Within r2SCAN+rVV10, BaCu₄S₄ [P3̄m1] is found to have a calculated band gap Eg of 0.00 eV.